Task: estimate the DFT-r2SCAN result for α-Ga2O3 (R-3c) with Hf on 6.25% of the Ga sites (2.6×10²¹ cm⁻³) (periodic array of neutral dopants, at the undoped r2SCAN lattice, no spin-orbit coupling) (remark: the same calculation in HSE06 missed its lab check).
Answer: theoretical dopant-induced band-gap change ΔE_g between host-derived band edges 0.234 eV

Q: What does LAK on r2SCAN geometries give for Br_S-doped cubic ZnS (F-43m) at 1.56% S-site occupancy (4.0×10^20 cm^-3) (periodic neutral impurities, r2SCAN lattice of the undoped host, spin-orbit coupling neglected) (remark: the same calculation in HSE06 missed its lab check)?
A: The theoretical dopant-induced band-gap change ΔE_g between host-derived band edges is -0.016 eV.

Q: What does HSE06 on r2SCAN geometries give for substitutionally F-doped MgZnO2 (Pmc21, 6.25% of O sites, 2.6×10²¹ cm⁻³) (ordered alloy, periodic array of neutral dopants, site beside 2 Mg and 2 Zn, at the undoped r2SCAN lattice, site symmetry m, no spin-orbit coupling) (remark: this method missed its lab check; another form is close in energy, and other methods may prefer it)?
A: The theoretical dopant-induced band-gap change ΔE_g between host-derived band edges is -0.342 eV.

Task: estimate the r2SCAN on r2SCAN+rVV10 geometries result for HfS2 (P-3m1) with 2.08% of the S sites occupied by Br (6.2×10²⁰ cm⁻³) (layered bulk, neutral dopants in a periodic supercell, undoped r2SCAN+rVV10 lattice parameters, without SOC) (remark: the same calculation in HSE06 missed its lab check).
Answer: theoretical dopant-induced band-gap change ΔE_g between host-derived band edges 0.027 eV

Q: What does HSE06 on r2SCAN geometries give for rutile GeO2 (P42/mnm) with Ce at 4.17% of the Ge positions and a dopant density of 1.5 × 10²¹ /cm³ (neutral-dopant supercell, cell held at the pristine r2SCAN lattice, point symmetry mmm at the site, spin-orbit coupling omitted) (remark: this method missed its lab check; another form is close in energy, and other methods may prefer it)?
A: The theoretical dopant-induced band-gap change ΔE_g between host-derived band edges is 0.260 eV.

Q: What does HSE06 on r2SCAN geometries give for InAlP2 (P-4m2) with Be on 6.25% of the Al sites (6.8×10²⁰ cm⁻³) (ordered alloy, periodic array of neutral dopants, at the undoped r2SCAN lattice, no spin-orbit coupling) (remark: this method missed its lab check)?
A: The theoretical dopant-induced band-gap change ΔE_g between host-derived band edges is -0.047 eV.

Task: estimate the TASK on r2SCAN geometries result for wurtzite CdSe (P63mc) with an In-for-Cd substitution level of 2.78%, 4.9×10²⁰ per cm³ (neutral dopants in a periodic supercell, lattice constants fixed at the undoped r2SCAN+rVV10 values, without SOC) (remark: the same calculation in HSE06 missed its lab check).
Answer: theoretical dopant-induced band-gap change ΔE_g between host-derived band edges -0.114 eV

Q: What does LAK on r2SCAN geometries give for the P-4m2 phase of GaAlAs2 with cadmium substituted for 3.12% of its gallium atoms (3.4×10²⁰ dopants per cm³) (ordered-alloy model without spin-orbit coupling, periodic arrangement of neutral dopant atoms, undoped bulk r2SCAN cell dimensions) (remark: the same calculation in HSE06 missed its lab check)?
A: The theoretical dopant-induced band-gap change ΔE_g between host-derived band edges is -0.054 eV.

Task: estimate the LAK on r2SCAN geometries result for Pb-doped GaSb (F-43m, 5.5×10²⁰ cm⁻³, 3.12% of Ga sites substituted) (neutral dopants in a periodic supercell, lattice constants fixed at the undoped r2SCAN+rVV10 values, without SOC) (remark: not checked against measurements; its carriers are neither clearly free nor bound).
Answer: theoretical dopant-induced band-gap change ΔE_g between host-derived band edges -0.063 eV

Task: estimate the HSE06 on r2SCAN geometries result for AlAs (F-43m) with C on 6.25% of the As sites (1.4×10²¹ cm⁻³) (periodic array of neutral dopants, at the undoped r2SCAN lattice, no spin-orbit coupling) (remark: this method missed its lab check).
Answer: theoretical dopant-induced band-gap change ΔE_g between host-derived band edges -0.129 eV

Task: estimate the LAK on r2SCAN+rVV10 geometries result for 2H-phase WS2 (P63/mmc) with 1% Sb-for-S substitution (dopant concentration 3.7×10²⁰ cm⁻³) (layered bulk, neutral dopants in a periodic supercell, undoped r2SCAN+rVV10 lattice parameters, without SOC) (remark: the same calculation in HSE06 missed its lab check).
Answer: theoretical dopant-induced band-gap change ΔE_g between host-derived band edges -0.044 eV

Q: What does LAK on r2SCAN geometries give for P63mc ZnO containing 2.6×10²¹ cm⁻³ of Mo_Zn substitutional defects (6.25% of Zn sites) (neutral-dopant supercell, cell held at the pristine r2SCAN lattice, mirror-only site symmetry, spin-orbit coupling omitted) (remark: the same calculation in HSE06 missed its lab check; another form is close in energy, and other methods may prefer it)?
A: The theoretical dopant-induced band-gap change ΔE_g between host-derived band edges is -0.016 eV.